Simulation summary

Q: What does HSE06 give for RuCuAl4 [P4/nbm] (remark: doubtful: it includes the strain energy of another functional's geometry)?
A: The formation energy is -0.36 eV per atom.

Task: estimate the PBEsol result for FePtNi2 [I4/mmm].
Answer: stiffness matrix element C12 199.4 GPa, stiffness matrix element C13 188.1 GPa, stiffness matrix element C33 317.9 GPa, stiffness matrix element C44 131.2 GPa, maximum local spin moment 2.952 μ_B and Poisson's ratio (Hill) 0.319

Task: estimate the r2SCAN result for the (11-20) surface of Al1 N2 Ta1 [P3m1] (7.8 Å slab).
Answer: E_surf 1.26 J/m²

Task: estimate the HSE06+D3(BJ) result for a sheet of TaBSe [R-3m] (1 layer).
Answer: electron work function 4.78 eV

Task: estimate the LDA result for the (100) surface of ordered In0.6Ga0.4P [C2] (18.0 Å slab) (remark: doubtful: it includes the strain energy of another functional's geometry).
Answer: E_surf 1.24 J/m²

Task: estimate the PBEsol result for the (10-10) surface of LaScNi2Ga2 [P-3m1] (14.7 Å film) (remark: doubtful: the cells may differ in a second way, such as a distortion that only some of them made, so their differences needn't come from the stated change).
Answer: E_surf 1.56 J/m²

Q: What does BEEF-vdW give for the (001) surface of Mg1 N5 Ti4 [Immm] (7.5 Å slab)?
A: The N(E) within ~0.2 eV of EF is 0.643 states/eV per atom.

Task: estimate the HSE06 result for substitutional Na on the Rb site in Ag1 K1 P1 Rb1 [Amm2] (1/8 substitution).
Answer: substitutional energy 0.09 eV